{"compound": "MgTa2O6", "space_group": "C2/m", "method": "HSE", "net magnetic moment [μB/atom]": 0.0}
{"compound": "Si4B2O11", "space_group": "C2/m", "method": "r²SCAN+rVV10", "net magnetic moment [μB/atom]": 0.0}
{"compound": "Ge7OsSi8S32", "space_group": "P-4", "method": "r²SCANh", "net magnetic moment [μB/atom]": 0.0}
{"compound": "Ca3SnTe4", "space_group": "Cmmm", "method": "HSE", "net magnetic moment [μB/atom]": 0.0}
{"compound": "Cu6Al19S32", "space_group": "Cm", "method": "r²SCAN", "remark": "the magnetic order is undecided", "net magnetic moment [μB/atom]": 0.0}
{"compound": "CaSnSiO5", "space_group": "C2/c", "method": "r²SCAN+rVV10", "net magnetic moment [μB/atom]": 0.0}
{"compound": "In5SnSb3Te", "space_group": "P1", "method": "HSE06+D3", "net magnetic moment [μB/atom]": 0.0}
{"compound": "Cs3BiO3", "space_group": "I-43m", "method": "HSE", "net magnetic moment [μB/atom]": 0.0}
{"compound": "Sr4AgAsSeS2", "space_group": "P6_3/mmc", "method": "HSE", "net magnetic moment [μB/atom]": 0.0}
{"compound": "V", "space_group": "Im-3m", "method": "r²SCAN", "net magnetic moment [μB/atom]": 0.0}
{"compound": "NaLi4CuAs2", "space_group": "Cc", "method": "r²SCAN", "net magnetic moment [μB/atom]": 0.0}
{"compound": "LaOs2GeSi", "space_group": "I4mm", "method": "r²SCAN", "net magnetic moment [μB/atom]": 0.0}
{"compound": "HfRuIrIn", "space_group": "P63mc", "method": "r²SCAN", "remark": "the magnetic order is undecided", "net magnetic moment [μB/atom]": 0.1}
{"compound": "VSbO5", "space_group": "P2/c", "method": "r²SCAN+rVV10", "net magnetic moment [μB/atom]": 0.0}
{"compound": "ScV2N", "space_group": "P4/nmm", "method": "r²SCAN", "net magnetic moment [μB/atom]": 0.0}
{"compound": "ordered Ge0.25Si0.75", "space_group": "R-3m", "method": "r²SCAN", "net magnetic moment [μB/atom]": 0.0}